clean β-Si₃N₄(0001) surface, N atom (bonded to 2 H and C, and to Si of the surface) of intact adsorbed aniline, adsorbate coverage of 0.67 per nm² by PBEsol ΔSCF on r2SCAN+rVV10 geometries (remark: its lab check passed, but had no case like this; the surface is metastable, as it has a lower form) → N 1s binding energy (referenced to the vacuum level of the adsorbate-free surface, calibrated to one measured line) 407.28 eV, N 1s CLS relative to the substrate component 4.47 eV